Computed values

## missing O atom near the interface of a SiO2 film on Si(110), 5.0 Å into the amorphous SiO2 from interface 1, total charge 0, reaction: Si-Si + H2 → Si-H + H-Si
HISS results
remark: one path at one site in one model; not checked against measurements
forward barrier: 2.17 eV
reverse barrier: 2.91 eV
reaction energy (final less initial state): -0.73 eV

## interfacial Si dangling bond with two Si and one Ge neighbours at SiO2 on Si0.75Ge0.25(110) coherently strained to Si, 0.8 Å into the Si0.75Ge0.25 from interface 2, total charge 0, reaction: Si• + HF → Si-F + H
r2SCAN+rVV10 results
remark: one path at one site in one model; the released atom ends up bonded, not free; not checked against measurements
forward barrier: 1.33 eV
reverse barrier: 1.29 eV
reaction energy (final less initial state): 0.04 eV

## missing O atom near the interface of a SiO2 film on Ge(001), 0.5 Å into the amorphous SiO2 from interface 1, total charge 0, reaction: Si-Ge + H2O → Si-OH + H-Ge
r²SCAN results
remark: one path at one site in one model; may include a change elsewhere in the stack; more than one step, with one saddle converged; not checked against measurements
forward barrier: 1.05 eV
reverse barrier: 1.35 eV

## a Si dangling bond (backed by three Si) near the interface of HfSiO4 on Si(001), 0.5 Å into the Si from interface 2, the lower (001) face of Si against HfSiO4, total charge -1, reaction: Si-H + H in a bond of the channel → bare Si + H2
r²SCAN results
remark: one path at one site in one model; the bonds that change differ from those named; the same calculation in HSE06 missed its lab check
forward barrier: 1.21 eV
reverse barrier: 0.94 eV
reaction energy (final less initial state): 0.28 eV

## a Ga dangling bond (backed by two As and one O) near the interface of Al2O3 on cation-terminated In0.5Ga0.5As(001), 0.5 Å into the In0.5Ga0.5As from interface 1, the upper cation-terminated (001) face of In0.5Ga0.5As against Al2O3, total charge 0, reaction: among the atoms of Ga• + HCl, a step that breaks As-In, In-O, O-Al and Cl-H and forms In-O, In-Cl, Ga-H and Al-O
HSE results
remark: one path at one site in one model; a more direct path may be much lower; the reactants have a lower arrangement; not checked against measurements
forward barrier: 0.23 eV

## non-defect Ge–Ge bond near the interface of Ge(001) covered by GeO2, 1.1 Å into the Ge from interface 1, total charge 0, reaction: Ge-Ge + HCl → Ge-Cl + H-Ge
RPBE results
remark: one path at one site in one model; may include a change elsewhere in the stack; an end point may not be fully relaxed; not checked against measurements
forward barrier: 1.71 eV

## regular Si–O bond near the a-SiO2/β-Ga2O3(-201) interface, 1.7 Å into the amorphous SiO2 from interface 1, total charge 0, reaction: Si-O + a free H atom → Si• + H-O
HISS results
remark: one path at one site in one model; the bonds that change differ from those named; an end point may not be fully relaxed; a higher saddle may be missing; more than one step, with one saddle converged; the path dips below its start; the reactants have a lower arrangement; not checked against measurements
forward barrier: 1.01 eV

## a Si dangling bond (backed by three Si) near the interface of HfO2 on Si(001), 0.6 Å into the Si from interface 1, the upper (001) face of Si against HfO2, total charge 0, reaction: Si-H + HF → Si-F + H2
RPBE results
remark: one path at one site in one model; not checked against measurements
forward barrier: 1.10 eV
reverse barrier: 1.55 eV
reaction energy (final less initial state): -0.45 eV

## N vacancy close to the Si3N4/Al0.25Ga0.75N interface for the two polar orientations of Al0.25Ga0.75N, 0.8 Å into the Al0.25Ga0.75N from interface 2, the N face, (000-1), of Al0.25Ga0.75N against Si3N4, total charge +2, reaction: H in the N vacancy → the vacancy + H on a nearby anion
r²SCAN results
remark: one path at one site in one model; not checked against measurements
forward barrier: 1.82 eV
reverse barrier: 3.29 eV
reaction energy (final less initial state): -1.48 eV

## N dangling bond (backed by two Al and one Ga) near the interface of SiO2 on the polar faces of Al0.25Ga0.75N, 0.8 Å into the Al0.25Ga0.75N from interface 2, the N face, (000-1), of Al0.25Ga0.75N against SiO2, total charge 0, reaction: N-H + H′2 → N-H′ + HH′
RPBE results
remark: one path at one site in one model; not checked against measurements
forward barrier: 1.40 eV
reverse barrier: 1.40 eV
reaction energy (final less initial state): 0.00 eV

## O vacancy close to the interface between SiO2 and 4H-SiC(11-20), 5.0 Å into the amorphous SiO2 from interface 1, total charge 0, reaction: Si-Si + H2 → Si-H + H-Si
r2SCAN+rVV10 results
remark: one path at one site in one model; not checked against measurements
forward barrier: 1.88 eV
reverse barrier: 2.97 eV
reaction energy (final less initial state): -1.08 eV

## SiO2 layer on Si0.5Ge0.5(001) strained to match silicon in-plane, Si dangling bond (backed by two Si and one Ge, a model of the Pb1 centre) near the interface, 1.0 Å into the Si0.5Ge0.5 from interface 1, total charge 0, reaction: Si• + H2O → Si-OH + H
HISS results
remark: one path at one site in one model; the bonds that change differ from those named; the released atom ends up bonded, not free; an end point may not be fully relaxed; not checked against measurements
forward barrier: 1.91 eV

## a Ga dangling bond (backed by three N) near the interface of Al2SiO5 on GaN(0001), 0.9 Å into the GaN from interface 1, the Ga face, (0001), of GaN against Al2SiO5, total charge 0, reaction: among the atoms of Ga• + H2, a step that breaks H-H and forms Ga-H
LC-ωPBE results
remark: one path at one site in one model; a more direct path may be much lower; not checked against measurements
forward barrier: 0.51 eV

## an S vacancy near the interface of amorphous HfO2 on monolayer MoS2, 1.5 Å into the monolayer MoS2 from interface 2, total charge 0, reaction: the S vacancy + H2 → 2 H on its cations
r2SCAN+rVV10 results
remark: one path at one site in one model; a lower spin state wasn't relaxed; not checked against measurements
forward barrier: 0.69 eV
reverse barrier: 0.94 eV

## O monovacancy near the interface of Al2O3-capped, In-terminated InP(001), 5.8 Å into the amorphous Al2O3 from interface 1, the upper cation-terminated (001) face of InP against Al2O3, total charge +1, reaction: H in the O vacancy → the vacancy + H on a nearby anion
HISS results
remark: one path at one site in one model; not checked against measurements
forward barrier: 2.44 eV

## a Ge dangling bond (backed by two Ge and one O) near the interface of Al2O3 on Ge(001), 0.3 Å into the Ge from interface 2, the lower (001) face of Ge against Al2O3, total charge 0, reaction: Ge-H → bare Ge + H on a nearby anion
RPBE results
remark: one path at one site in one model; not checked against measurements
forward barrier: 0.41 eV

## a regular Hf-O bond near the interface of HfO2 on GaAs(110), 1.8 Å into the amorphous HfO2 from interface 1, the upper (110) face of GaAs against HfO2, total charge 0, reaction: Hf-O + H2 → Hf-H + H-O
r2SCAN+rVV10 results
remark: one path at one site in one model; the reactants have a lower arrangement; not checked against measurements
forward barrier: 1.00 eV

## regular Hf-O bond near the interface of HfO2 on In-terminated InP(001), 3.0 Å into the amorphous HfO2 from interface 1, the upper cation-terminated (001) face of InP against HfO2, total charge 0, reaction: Hf-O + H2 → Hf-H + H-O
RPBE results
remark: one path at one site in one model; the bonds that change differ from those named; not checked against measurements
forward barrier: 0.53 eV
reverse barrier: 0.43 eV
reaction energy (final less initial state): 0.10 eV

## missing O atom near the interface of amorphous La2O3 with amorphous SiO2, 5.9 Å into the amorphous SiO2 from interface 1, total charge 0, reaction: Si-Si + H2 → Si-H + H-Si
HSE results
remark: one path at one site in one model; not checked against measurements
forward barrier: 1.99 eV
reverse barrier: 2.59 eV
reaction energy (final less initial state): -0.60 eV

## an O vacancy near the interface of SiO2 on the polar faces of GaN, 1.8 Å into the amorphous SiO2 from interface 2, the N face, (000-1), of GaN against SiO2, total charge +1, reaction: H in the O vacancy → the vacancy + H on a nearby anion
HSE results
remark: one path at one site in one model; not checked against measurements
forward barrier: 1.38 eV
reverse barrier: 0.98 eV
reaction energy (final less initial state): 0.40 eV

## an O dangling bond (backed by two Al) near the interface of amorphous Al2O3 on monolayer WSe2, 1.3 Å into the amorphous Al2O3 from interface 1, total charge 0, reaction: O-H → bare O + H on a nearby anion
HSE06+D3(BJ) results
remark: one path at one site in one model; may include a change elsewhere in the stack; not checked against measurements
forward barrier: 0.58 eV
reverse barrier: 0.50 eV
reaction energy (final less initial state): 0.08 eV

## undercoordinated In with one dangling bond, two bonds to As and one to O near the interface of Al2O3-capped, In-terminated InAs(001), 0.7 Å into the InAs from interface 2, the lower cation-terminated (001) face of InAs against Al2O3, total charge 0, reaction: among the atoms of In• + HF, a step that breaks In-As and F-H and forms In-O, In-H and Al-F
r2SCAN+rVV10 results
remark: one path at one site in one model; a more direct path may be much lower; not checked against measurements
forward barrier: 0.07 eV

## an O vacancy near the interface of HfO2/SiO2 on Si0.5Ge0.5(001) strained to Si, 0.3 Å into the Si0.5Ge0.5 from interface 1, the upper (001) face of Si0.5Ge0.5 against SiO2, total charge 0, reaction: Si-Si + HF → Si-F + H-Si
HISS results
remark: one path at one site in one model; an end point may not be fully relaxed; more than one step, with one saddle converged; not checked against measurements
forward barrier: 1.22 eV
reverse barrier: 1.95 eV

## near-interfacial oxygen vacancy in the HfO2/GaN(0001) system, 4.8 Å into the amorphous HfO2 from interface 1, the Ga face, (0001), of GaN against HfO2, total charge +1, reaction: H in the O vacancy → the vacancy + H on a nearby anion
r²SCAN results
remark: one path at one site in one model; a higher saddle may be missing; not checked against measurements
forward barrier: 2.76 eV
reverse barrier: 0.60 eV

## missing O atom near the interface of amorphous La2O3 with amorphous HfO2, 0.5 Å into the amorphous La2O3 from interface 1, total charge 0, reaction: the O vacancy + H2 → 2 H on its cations
r2SCAN+rVV10 results
remark: one path at one site in one model; the start was held apart, and is no minimum; the H2 is bound to the site; a doubtful saddle; no saddle lies above both ends; not checked against measurements
forward barrier: 0.00 eV

## a Si dangling bond (backed by three Si) near the interface of Al2O3 on Si(001), 0.5 Å into the Si from interface 2, the lower (001) face of Si against Al2O3, total charge 0, reaction: Si-F + H2O → Si-OH + HF
HSE results
remark: one path at one site in one model; an end point may not be fully relaxed; more than one step, with one saddle converged; not checked against measurements
forward barrier: 1.42 eV

## an O vacancy near the interface of orthorhombic Hf0.5Zr0.5O2(100) on amorphous Al2O3, 2.3 Å into the amorphous Al2O3 from interface 1, total charge +1, reaction: H in the O vacancy → the vacancy + H on a nearby anion
r²SCAN results
remark: one path at one site in one model; not checked against measurements
forward barrier: 3.43 eV

## singly coordinated O bonded to one Hf near the a-HfO2/monolayer WSe2 interface, 1.2 Å into the amorphous HfO2 from interface 1, total charge 0, reaction: O-H → bare O + H on a nearby anion
r2SCAN+rVV10 results
remark: one path at one site in one model; not checked against measurements
forward barrier: 1.73 eV
reverse barrier: 0.52 eV
reaction energy (final less initial state): 1.21 eV

## unsaturated three-coordinated C with three C back-bonds close to the interface of SiO2 on diamond(111), 0.7 Å into the diamond from interface 1, total charge 0, reaction: C• + H2 → C-H + H
HSE results
remark: one path at one site in one model; not checked against measurements
forward barrier: 0.54 eV
reverse barrier: 0.56 eV
reaction energy (final less initial state): -0.02 eV

## V_O near the interface of m-HfO2 (001) over amorphous SiO2, 0.5 Å into the monoclinic HfO2 from interface 2, total charge 0, reaction: the O vacancy + H2 → 2 H on its cations
HSE results
remark: one path at one site in one model; the start is hardly a minimum; not checked against measurements
forward barrier: 0.02 eV
reaction energy (final less initial state): -2.39 eV

## a Ge dangling bond (backed by three Ge) near the interface of HfO2 on Ge(001), 0.7 Å into the Ge from interface 2, the lower (001) face of Ge against HfO2, total charge 0, reaction: Ge• + HF → Ge-F + H
r²SCAN results
remark: one path at one site in one model; the released atom ends up bonded, not free; not checked against measurements
forward barrier: 0.07 eV

## near-interfacial oxygen vacancy in the Al2O3/GaN(0001) system, 2.9 Å into the amorphous Al2O3 from interface 2, the N face, (000-1), of GaN against Al2O3, total charge +1, reaction: H in the O vacancy → the vacancy + H on a nearby anion
HSE results
remark: one path at one site in one model; not checked against measurements
forward barrier: 2.33 eV